Calculated properties

According to DFT-r2SCAN, intermetallic SrAu2Ga3 (space group No. 12) has an Im ε_inter at ħω = 3 eV of 9.3 and an Im ε_inter at ħω = 5 eV of 4.7.
At the DFT-r2SCAN level, Y3Au4Ge4 (space group Immm) shows an Im ε_inter at ħω = 3 eV of 19 and an Im ε_inter at ħω = 5 eV of 7.4.
At the DFT-r2SCAN level, Y-124 (Ba2YCu4O8) (space group No. 65) shows an Im ε_inter at ħω = 0.5 eV of 3.0, an Im ε_inter at ħω = 0.75 eV of 1.5, an Im ε_inter at ħω = 1 eV of 2.7, an Im ε_inter at ħω = 1.25 eV of 10, an Im ε_inter at ħω = 1.5 eV of 7.1 and an Im ε_inter at ħω = 2 eV of 4.4.
At the DFT-r2SCAN level, YRuIn5 (space group P4/mmm) shows an Im ε_inter at ħω = 3 eV of 17 and an Im ε_inter at ħω = 5 eV of 7.1.
According to DFT-r2SCAN, intermetallic Ca2Pt2Sn3 (space group No. 12) has an Im ε_inter at ħω = 0.5 eV of 48, an Im ε_inter at ħω = 0.75 eV of 45, an Im ε_inter at ħω = 1 eV of 34, an Im ε_inter at ħω = 1.25 eV of 26, an Im ε_inter at ħω = 1.5 eV of 24 and an Im ε_inter at ħω = 2 eV of 16.
According to DFT-r2SCAN, BaPt2Ga (space group Pmmn) has an Im ε_inter at ħω = 0.5 eV of 37, an Im ε_inter at ħω = 0.75 eV of 17, an Im ε_inter at ħω = 1 eV of 17, an Im ε_inter at ħω = 1.25 eV of 20, an Im ε_inter at ħω = 1.5 eV of 19 and an Im ε_inter at ħω = 2 eV of 15.
At the DFT-r2SCAN level, Ca2MgAu6 (space group P-3m1) shows an Im ε_inter at ħω = 3 eV of 4.5 and an Im ε_inter at ħω = 5 eV of 5.8.
At the DFT-r2SCAN level, nickel rhodium silicide (NiRhSi2) (space group No. 99) shows an Im ε_inter at ħω = 3 eV of 14 and an Im ε_inter at ħω = 5 eV of 13.
According to DFT-r2SCAN, intermetallic WMo2 (space group No. 69) has an Im ε_inter at ħω = 3 eV of 24 and an Im ε_inter at ħω = 5 eV of 26.
At the DFT-r2SCAN level, intermetallic La2Rh3IrGa4 (space group No. 115) shows an Im ε_inter at ħω = 3 eV of 11 and an Im ε_inter at ħω = 5 eV of 7.4.
At the DFT-r2SCAN level, Zr4FeCo3 (space group I4/mmm) shows an Im ε_inter at ħω = 0.5 eV of 26, an Im ε_inter at ħω = 0.75 eV of 16, an Im ε_inter at ħω = 1 eV of 15, an Im ε_inter at ħω = 1.25 eV of 13, an Im ε_inter at ħω = 1.5 eV of 14 and an Im ε_inter at ħω = 2 eV of 20.
At the DFT-r2SCAN level, intermetallic LaAg2GaSn (space group No. 129) shows an Im ε_inter at ħω = 0.5 eV of 71, an Im ε_inter at ħω = 0.75 eV of 32, an Im ε_inter at ħω = 1 eV of 22, an Im ε_inter at ħω = 1.25 eV of 19, an Im ε_inter at ħω = 1.5 eV of 17 and an Im ε_inter at ħω = 2 eV of 15.
At the DFT-r2SCAN level, CuAgAuZn2 (space group Cmcm) shows an Im ε_inter at ħω = 0.5 eV of 115, an Im ε_inter at ħω = 0.75 eV of 50, an Im ε_inter at ħω = 1 eV of 33, an Im ε_inter at ħω = 1.25 eV of 14, an Im ε_inter at ħω = 1.5 eV of 8.2 and an Im ε_inter at ħω = 2 eV of 6.7.
At the DFT-r2SCAN level, lanthanum iridium palladium germanide (La3Ir2Pd2Ge4) (space group No. 71) shows an Im ε_inter at ħω = 0.5 eV of 36, an Im ε_inter at ħω = 0.75 eV of 32, an Im ε_inter at ħω = 1 eV of 32, an Im ε_inter at ħω = 1.25 eV of 17, an Im ε_inter at ħω = 1.5 eV of 16 and an Im ε_inter at ħω = 2 eV of 13.
At the r2SCAN+rVV10 level, nickel palladium tantalum telluride (NiPdTaTe3) (space group No. 11) shows an Im ε_inter at ħω = 3 eV of 13 and an Im ε_inter at ħω = 5 eV of 8.7.
According to DFT-r2SCAN, intermetallic Mg5AgAu4 (space group No. 123) has an Im ε_inter at ħω = 3 eV of 2.6 and an Im ε_inter at ħω = 5 eV of 2.9.
According to DFT-r2SCAN, Sr3Zn2Ge3 (space group Cmcm) has an Im ε_inter at ħω = 0.5 eV of 4.8, an Im ε_inter at ħω = 0.75 eV of 7.0, an Im ε_inter at ħω = 1 eV of 14, an Im ε_inter at ħω = 1.25 eV of 15, an Im ε_inter at ħω = 1.5 eV of 17 and an Im ε_inter at ħω = 2 eV of 23.
According to DFT-r2SCAN, intermetallic Ba2AgZn3In4 (space group No. 115) has an Im ε_inter at ħω = 3 eV of 11 and an Im ε_inter at ħω = 5 eV of 4.5.
According to DFT-r2SCAN, intermetallic ScCoAl (space group No. 189) has an Im ε_inter at ħω = 3 eV of 14 and an Im ε_inter at ħω = 5 eV of 6.0.
According to DFT-r2SCAN, intermetallic CaYCu2Ga4 (space group No. 38) has an Im ε_inter at ħω = 0.5 eV of 41, an Im ε_inter at ħω = 0.75 eV of 26, an Im ε_inter at ħω = 1 eV of 40, an Im ε_inter at ħω = 1.25 eV of 32, an Im ε_inter at ħω = 1.5 eV of 30 and an Im ε_inter at ħω = 2 eV of 25.
At the DFT-r2SCAN level, hafnium osmium phosphide (HfOsP) (space group No. 189) shows an Im ε_inter at ħω = 0.5 eV of 27, an Im ε_inter at ħω = 0.75 eV of 30, an Im ε_inter at ħω = 1 eV of 29, an Im ε_inter at ħω = 1.25 eV of 24, an Im ε_inter at ħω = 1.5 eV of 19 and an Im ε_inter at ħω = 2 eV of 16.
According to DFT-r2SCAN, Ca2NiPt3As4 (space group P-4m2) has an Im ε_inter at ħω = 3 eV of 8.8 and an Im ε_inter at ħω = 5 eV of 7.1.
At the DFT-r2SCAN level, Ba4ZnSi3 (space group Pmm2) shows an Im ε_inter at ħω = 0.5 eV of 25, an Im ε_inter at ħω = 0.75 eV of 19, an Im ε_inter at ħω = 1 eV of 15, an Im ε_inter at ħω = 1.25 eV of 15, an Im ε_inter at ħω = 1.5 eV of 13 and an Im ε_inter at ħω = 2 eV of 12.
At the DFT-r2SCAN level, Ca2IrGe2 (space group P4/mbm) shows an Im ε_inter at ħω = 3 eV of 16 and an Im ε_inter at ħω = 5 eV of 8.7.